First-principles data

| compound | symmetry | case | method | remark | result |
|---|---|---|---|---|---|
| amorphous Ga-Zn oxide (Ga:Zn = 2:1) | - | O atom (bonded to 1 Ga and 2 Zn; 3.66 Å from the defect) at an O vacancy (charge 0; the missing O was bonded to 1 Ga and 2 Zn; nearest metals Zn at 1.3 Å, Ga at 1.8 Å, Zn at 2.8 Å, Ga at 3.0 Å and Zn at 3.1 Å) | HSE06 on r2SCAN geometries | such values missed their lab check; a learned potential made the glass; includes a lasting rearrangement of the glass | C_Q(¹⁷O) 5.89 MHz |
| tetragonal CuAl$_{2}$ (copper dialuminide) | I4/mcm | randomly placed Cu vacancies, 6.2 per 100 lattice sites, or 19% of the Cu sites, atoms at rest, averaged over directions | PBEsol + Kubo-Greenwood | not checked against measurements | electrical resistivity in the T → 0 limit 10.3 μΩ·cm; residual resistivity per unit defect concentration 1.7 μΩ cm per % of sites |
| rock salt GaN with Si on 18.8% of the cation sites and compensating vacancies on 6.25% of the cation sites | - | stress-free, one quasi-random Ga36Si9N48 cell | DFT (r2SCAN) | not checked against measurements | cell length a 4.172 angstrom |
| the gas-phase ligand exchange SiH2Cl2 + Al(N(CH3)2)3 → SiH2ClN(CH3)2 + Al(N(CH3)2)2Cl | - | - | collision theory for hard spheres 5 Å across | not checked against measurements; no saddle was found, and the real rate may be far lower | base-10 logarithm of an upper limit to the limiting high-pressure rate constant k$_{∞}$ in cm³ molecule⁻¹ s⁻¹ at 100 °C -9.6; base-10 logarithm of an upper limit to the limiting high-pressure rate constant k$_{∞}$ in cm³ molecule⁻¹ s⁻¹ at 200 °C -9.5; base-10 logarithm of an upper limit to the limiting high-pressure rate constant k$_{∞}$ in cm³ molecule⁻¹ s⁻¹ at 300 °C -9.5; base-10 logarithm of an upper limit to the limiting high-pressure rate constant k$_{∞}$ in cm³ molecule⁻¹ s⁻¹ at 400 °C -9.4 |
| Al(CH$_{3}$) adlayer on Al-terminated Al$_{3}$Ta(110) | - | 1.4 nm² cell | RPBE//rev-vdW-DF2 | not checked against measurements | average formation energy per adsorbate with respect to solid Al, CH$_{4}$ gas and H$_{2}$ gas, 12.2 adsorbates/nm² 1.27 eV |
| reactant complex of the gas-phase reaction Hf(CH3)2Cp2 + Si(OH)(CH3)(OSiH3)2 → Hf(OSi(CH3)(OSiH3)2)(CH3)2Cp + CpH | - | singlet; second reactant: a molecular model of a silanol beside a methyl; surface modeled: a low-k organosilicate | r2SCAN-D4//ωB97X-D3(BJ) | not checked against measurements | enthalpy relative to the separated reactants at 298 K -25.0 kJ/mol |
| NH$_{2}$- and NH-covered beta-phase Si$_{3}$N$_{4}$(0001) (6.0 and 6.0 per nm², respectively) | - | I atom (bonded to Ti; accepting an H bond from N; one of 4 alike) of intact adsorbed TiI4, coverage 0.67 per nm² | r2SCAN ΔSCF on r2SCAN+rVV10 geometries | not checked against measurements; a bond of the surface opens | core-level I 3d5/2 binding-energy shift (relative to I bonded to Ti in gaseous titanium tetraiodide) -3.62 eV; initial-state part of the I 3d5/2 shift (relative to I bonded to Ti in gaseous titanium tetraiodide) -2.76 eV; final-state (screening) part of the I 3d5/2 shift (relative to I bonded to Ti in gaseous titanium tetraiodide) -0.86 eV |
| monoclinic hafnia | P2$_{1}$/c | Na-for-Hf substitution (NaHf), net spin 1 μB at charge 0 and 0 μB at charge -1, in a metastable form at charge -1 | HISS | such values missed their lab check | lattice relaxation energy in charge state 0, starting from the relaxed structure of charge state -1 1.67 eV; lattice relaxation energy in charge state -1, starting from the relaxed structure of charge state 0 1.89 eV |
| gaseous HfF3(NMe2) | - | name: (dimethylamido)trifluorohafnium | B2GP-PLYP-D3(BJ)//ωB97X-D3(BJ) | not checked against measurements | vertical ionization energy 9.13 eV; adiabatic electron affinity (AEA) 0.06 eV; first VDE of the corresponding monoanion 1.60 eV |
| clean NiSi(010) surface (indexed in Pnma with b as the shortest axis) | - | F atom (in F5W; bonded to W, and to Si of the surface) of reacted WF6 (split into F5W (on Si) and F (on Si)), coverage 0.89 per nm² | PBEsol ΔSCF on r2SCAN+rVV10 geometries | its lab check passed, but had no case like this; the thin slab distorts; the surface is metastable, as it has a lower form; other products may be lower | F 1s binding energy (referenced to the Fermi level, calibrated to one measured line) 686.09 eV |
| single Cu adatom on W(110) with Sn in a quarter of its top layer | - | - | RPBE | the same calculation in r2SCAN+rVV10 missed its lab check on metal adatoms; the added element's arrangement is assumed | ΔE$_{ads}$ from the free atom (negative = exothermic) -2.763 eV |
| a-Al$_{2}$O$_{3}$ slab with 7.2 surface OH per nm² | - | HfCl4 adsorbed on a full inhibitor layer of aniline (bound by aniline + OH* → C6H6N* + H2O; 4.5 per nm²), less one molecule per cell,, 1.11 nm² cell, gas at 10 Pa | transition-state theory on HSE06-D3(BJ)//r2SCAN+rVV10 | not checked against measurements; one patch of a glass that a learned potential made; the slab has a lower form; with estimated vibrations | log10 θ$_{mol}$,eq (fractional, non-reactive) at 250 °C 0.0 |
| TaN(10-11) surface reaction Ta(NH$_{2}$)Cl$_{4}$* → Ta(NH$_{2}$)Cl$_{3}$* + Cl* (ε phase, N-terminated slab) | - | - | harmonic transition-state theory on optB88-vdW//rev-vdW-DF2 | the same calculation in rev-vdW-DF2 missed its lab check on barriers | log10 of the reverse rate constant in s⁻¹ at 300 °C, per site at unit coverages -0.7 |
| amorphous Ta2O5 with 4.7 OH per nm² | - | tetrakis(dimethylamido)hafnium adsorbed on a full inhibitor layer of ethanol (bound by EtOH + OH* → C2H5O* + H2O; 4.7 per nm²), 1.27 nm² cell | r2SCAN+rVV10 | one patch of a glass that a learned potential made; the slab has a lower form | nearest-neighbour distance from the molecule's Hf to inhibitor O 2.24 angstrom; shortest nitrogen–tantalum distance, from the molecule to the surface 2.25 angstrom; Δz of the precursor's Hf from the undisturbed layer's top heavy atom, positive above it 0.3 angstrom; total Bader charge of the adsorbed molecule 0.12 e |
| Fe–H bond in gas-phase FeH | - | - | r2SCAN-D4//ωB97X-D3(BJ) | not checked against measurements | bond dissociation energy (BDE) at 0 K 2.31 eV |
| wurtzite CoO(0001) with 5.7 bridging OH per nm² (a model of cobalt's native oxide) | - | reaction Ru(EtCp)2 → C14H17Ru* + H* (by C-H scission; Ru(EtCp)2 = bis(ethylcyclopentadienyl)ruthenium) at a full inhibitor layer of butanethiol (bound by BuSH + OH* → C4H9S* + H2O; 5.7 per nm²), less one molecule per cell,, 1.40 nm² cell, gas at 10 Pa | transition-state theory on optB88-vdW//r2SCAN+rVV10 | not checked against measurements; from a constrained structure, not a true saddle; this method nearly closes the oxide's gap; with estimated vibrations | activation energy for reaction out of the adsorbed state from the Arrhenius equation at 250 °C 3.18 eV; log10 of the rate constant from the adsorbed state in s⁻¹ at 250 °C -17.5; log10 of the reaction probability per surface collision at 250 °C -29.0 |
| gas-phase reaction BiH2(SMe) → BiH2 + SMe | - | - | a collision-limit estimate on CCSD(T)//PBE0-D3(BJ) | not checked against measurements | upper limit of log10 k∞ (k∞ in s⁻¹) at 200 °C -4.9; upper limit of log10 k∞ (k∞ in s⁻¹) at 300 °C -1.0; upper limit of log10 k∞ (k∞ in s⁻¹) at 400 °C 1.8 |
| amorphous In-Ga-Zn oxide (In:Ga:Zn = 2:1:3) | - | O atom (bonded to 1 In, 1 Ga and 2 Zn at 1.88 to 2.21 Å), defect-free, quenched sample 1 | r2SCAN with semicore states | such values missed their lab check; a learned potential made the glass | C_Q(¹⁷O) 2.57 MHz |
| gas-phase dissociative electron attachment e⁻ + InH3(OMe2) → InH2(OMe2) + H⁻ | - | - | PBE0-D3(BJ)//ωB97X-D3(BJ) | not checked against measurements | 0 K thermochemical threshold energy 2.42 eV |
| N dangling bond (backed by two Si) with added H near the interface of SiO2 on Si3N4 | - | 6.6 Å into the amorphous Si3N4 from interface 2 | hybrid DFT (HSE06) | one site in one model; the glass itself may hold the carrier; a lower structure may be missing; this method missed its lab check | E$_{t}$ − E$_{v}$ (+1/0), a-Si$_{3}$N$_{4}$ 0.08 eV |
| (110)-oriented SrTiO$_{3}$/BaZrO$_{3}$ perovskite superlattice | - | 2 and 2 cation planes in turn, stress-free, space group P2, pseudocubic axes a ≤ b | r2SCAN+rVV10 | this method missed its lab check; the cell is polar, so this may be a frozen ferroelectric's response; its symmetry isn't settled; omits the quantum motion that keeps real SrTiO3 non-polar | soft phonon frequency for polarization along a 131 cm-1; soft-mode frequency (E ∥ b) 38 cm-1; frequency of the c-polarised soft phonon 131 cm-1; a-axis soft-mode contribution normalized to the a-axis ionic dielectric constant 0.16; soft-mode fraction of the ionic dielectric constant along b 0.15; relative weight of the soft mode in the phonon part of the permittivity (E ∥ c) 0.33 |
| hydrolysis of the Si–Ge bond in the SiGe cluster model SiF$_{3}$-GeH$_{3}$ by H2O in aqueous solution | - | 3 further explicit waters, in pure water, associative path | PBE0-D3(BJ)/SMD//B3LYP-D4 | this method missed its lab check; ωB97M-V's barriers for Ge and SiGe are far above those from measured etch rates | maximum Gibbs energy rise from the reactants or any minimum to a later transition state at 25 °C 75.2 kJ/mol; base-10 logarithm of the per-bond Eyring rate (s⁻¹) in neat water at 25 °C -0.4 |
| bcc molybdenum | - | W–vacancy pair moving on the Mo sublattice, path: the lowest for long-range travel | DFT (PBEsol) | - | migration barrier E$_{m}$ 1.54 eV |
| the aqueous oxidation of the Si-H bond of SiH(SiH3)2-H (a cluster model of silicon) by H2O2 | - | 3 further explicit waters, etchant at 1 mol/L, multistep oxidation | ωB97M-V/C-PCM//B3LYP-D4 | this method missed its lab check; in ωB97M-V/SMD it lies below a neighboring minimum, so is no barrier from that side | Gibbs free energy of the first transition state (Si-O bond formation and 2 H transfers) relative to the separated reactants at 25 °C 116.8 kJ/mol |
| amorphous InGaZnO4 of low density (5.24 g/cm³) | - | O atom (bonded to 2 Ga and 1 Zn; 3.74 Å from the defect) at an O vacancy holding one H (charge -1; as H on metal; the missing O was bonded to 2 In and 2 Zn; nearest metals In at 1.5 Å, In at 2.1 Å, Zn at 2.5 Å, Zn at 2.6 Å and Ga at 3.9 Å) | DFT (r2SCAN) | such values missed their lab check; a learned potential made the glass; metals trap two of the electrons, and in HSE06 such forms are almost never as stable as charge +1 | C_Q(¹⁷O) 3.88 MHz; asymmetry parameter of the nuclear quadrupole interaction 0.42 |
| 2H-stacked WS$_{2}$ (P63/mmc) in which tantalum substitutes for 4.17% of the tungsten atoms (impurity density 7.7×10²⁰ cm⁻³) | - | bulk layered crystal, periodic array of neutral dopants, at the undoped r2SCAN+rVV10 lattice, no spin-orbit coupling | r2SCAN on r2SCAN+rVV10 geometries | not checked against measurements | Fermi level position below the valence band maximum of the undoped host at the same hole concentration with a jellium background 0.423 eV |
| clean Si(100)-p(2×2) with buckled dimers | - | C atom (in C2H6N; bonded to 3 H and N; one of 2 alike) of reacted SiH3(NMe2) (split into SiH3 (on Si) and C2H6N (on Si)), coverage 0.85 per nm² | r2SCAN on r2SCAN+rVV10 geometries | other products may be lower | Bader charge on C in the ground state 0.32 e; final-state Bader charge of C, including the core-hole charge -0.77 e; adsorbate Bader electron gain in the core-hole state (overstates charge transfer) 0.22 |
| AlN(0001) with NH$_{2}$ on three of every four top Al atoms and NH$_{3}$ on the fourth, with adsorbed TiCl$_{4}$ | - | coverage 1.00 per nm², intact | r2SCAN+rVV10 | not checked against measurements; the slab has an unscreened polarization field | E$_{slab}$+ads − E$_{slab}$ − E$_{ads}$,free -0.46 eV |
| Cu(111) (clean surface) | - | ordered monolayer of the alkyne C10H18 (R-C≡CH → RCC* + ½ H2, R = octyl), 4.55 molecules per nm², 1 per cell | rev-vdW-DF2 | this kind of calculation missed its lab check; such changes were mostly too negative | work function difference (coated minus uncoated) -1.98 eV |
| adsorbed Si$_{2}$Cl$_{6}$ on Si-terminated NbSi$_{2}$(10-12) | - | - | optB88-vdW//rev-vdW-DF2 | the same calculation in rev-vdW-DF2 missed its lab check on binding energies | adsorption free energy in the harmonic approximation at 200 °C and 10 Pa 0.64 eV; adsorption free energy in the harmonic approximation at 300 °C and 10 Pa 0.90 eV; adsorption free energy in the harmonic approximation at 400 °C and 10 Pa 1.16 eV |
| β-Ga2O3 | C2/m | interstitial O next to interstitial O, charge -2, Ci symmetry, atom: one of the defect's two O, with 1 O and 2 Ga as neighbours | DFT (r2SCAN) | - | on-site force constant along the stiffest axis (all other atoms fixed) 38.5 eV/Å²; intermediate principal value of the onsite force-constant tensor Φ$_{ii}$ (all other atoms clamped) 22.5 eV/Å²; on-site force constant along the softest direction (all other atoms fixed) 4.44 eV/Å² |
| Ir(111), with a quarter layer of O in fcc hollows (2×2) | - | surface Ir atom (bonded to H and 9 Ir; 1.2 Å below the adsorbate-free surface's top heavy atom) beside reacted SiH4 (split into SiH2 (on Ir and O) and 2 × H (on Ir)), coverage 0.98 per nm² | r2SCAN ΔSCF on r2SCAN+rVV10 geometries | its lab check passed, but had no case like this; other products may be lower | Ir 4f7/2 binding energy (referenced to the Fermi level, calibrated to one measured line) 60.13 eV; Ir 4f7/2 core-level shift with respect to the substrate line -0.67 eV; Ir 4f7/2 initial-state shift vs. the substrate line -0.69 eV; ΔBE_final(Ir 4f7/2) vs. substrate peak 0.02 eV |